{"compound": "gas-phase dissociative ionization e⁻ + Co(CO)2(NO)(PMe3) → Co(CO)2(PMe3) + NO⁺ + 2 e⁻", "method": "PBE0-D3(BJ)//ωB97X-D3(BJ)", "remark": "not checked against measurements", "thermochemical threshold energy at 0 K [eV]": 11.67}
{"compound": "gas-phase dissociative ionization e⁻ + Sc(SMe)3 → Sc(SMe)2⁺ + SMe + 2 e⁻", "method": "B2GP-PLYP-D3(BJ)//ωB97X-D3(BJ)", "remark": "not checked against measurements", "thermochemical threshold energy at 0 K [eV]": 9.86}
{"compound": "the gas-phase dissociative ionization e⁻ + RhCp(NCMe) → Rh(NCMe) + Cp⁺ + 2 e⁻", "system": "NCMe: acetonitrile", "method": "r2SCAN-D4//ωB97X-D3(BJ)", "remark": "not checked against measurements", "thermochemical threshold energy at 0 K [eV]": 11.87}
{"compound": "gas-phase ion-pair formation e⁻ + AlCl2(NEt2) → AlCl(NEt2)⁺ + Cl⁻ + e⁻", "method": "CCSD(T)//ωB97X-D3(BJ)", "remark": "not checked against measurements", "thermochemical threshold energy at 0 K [eV]": 8.07}